Computed values

formula  system  method  remark  result
amorphous SiO2 with 4.1 OH/nm²  reaction [C2H3O2]* + Mo(cht)(CO)3 → [C2H3O2]Mo(cht)(CO)2* + CO (Mo(cht)(CO)3 = tricarbonyl(cycloheptatriene)molybdenum) at a full inhibitor layer of acetic acid (bound by AcOH + OH* → C2H3O2* + H2O; 3.4 per nm²), less one molecule per cell,, 1.45 nm² cell  rev-vdW-DF2//r2SCAN+rVV10  not checked against measurements; one patch of a glass that a learned potential made; the slab has a lower form  reaction energy (from the separated reactants to the adsorbed products) 0.68 eV; reaction energy (from the separated reactants to the separated products) 0.88 eV
decomposition of surface-bound SiBr3CH3 to surface-bound SiBr3 and CH3 on silicon-terminated tetragonal WSi2(112)  -  rev-vdW-DF2  not checked against measurements  reaction energy (each species adsorbed separately) -1.28 eV
vitreous Si3N4  reaction Si-N + H2 → Si-H + H-N of one molecule with one Si-N bond, mean over 3 typical bonds  rev-vdW-DF2 on r2SCAN+rVV10 geometries  the same calculation in r2SCAN+rVV10 missed its lab check on reaction energies; a learned potential made the glass; many such bonds gave no path; at some sites the attacked bond doesn't fully break  reaction energy (from the free gas and the empty glass, negative if favourable) 1.25 eV
reaction MoHCp2* → MoH(Cp)* + (Cp)* on Mo(111)  -  optB88-vdW//rev-vdW-DF2  this method puts whole depositions too far uphill  reaction energy (each species adsorbed separately) -0.66 eV